First-principles data

## Al2InO8ScZn2 in Pm, #6
DFT-PBE results
mean distance from In to its 6 nearest neighbours: 2.202 Å
mean distance from Sc to its 6 nearest neighbours: 2.147 Å

## Al4InN10Sc4Y in P-1, #2
DFT-PBE results
mean distance from In to its 6 nearest neighbours: 2.308 Å

## Al2InO6Sc in Cm, #8
DFT-PBEsol results
mean distance from In to its 6 nearest neighbours: 2.168 Å
mean distance from Sc to its 6 nearest neighbours: 2.123 Å

## ordered Al0.5In0.5GaZnO4 in Pm, #6
DFT (LDA) results
mean distance from In to its 6 nearest neighbours: 2.186 Å
mean distance from Al to its 6 nearest neighbours: 1.985 Å

## In3O6Y in Pc, #7
DFT (r2SCAN) results
mean distance from In to its 6 nearest neighbours: 2.199 Å
mean distance from Y to its 6 nearest neighbours: 2.303 Å

## Al4In2O12W in P1, #1
DFT (r2SCAN) results
mean distance from In to its 6 nearest neighbours: 2.195 Å

## ordered Al0.2In0.2Sc0.6N in Imm2, #44
DFT-PBEsol results
mean distance from In to its 6 nearest neighbours: 2.260 Å

## AsIn2SbSeTe5 in Pm, #6
PBE+D3(BJ) results
mean distance from In to its 6 nearest neighbours: 2.981 Å

## ordered Sc0.25In0.25Ga0.25Al0.25N in P2/m, #10
DFT-PBEsol results
mean distance from In to its 6 nearest neighbours: 2.279 Å
mean distance from Ga to its 6 nearest neighbours: 2.146 Å

## AgInO8W2 in P2/c, #13
DFT (r2SCAN) results
mean distance from In to its 6 nearest neighbours: 2.182 Å

## CuInO8W2 in C2/c, #15
DFT-PBEsol results
mean distance from In to its 6 nearest neighbours: 2.164 Å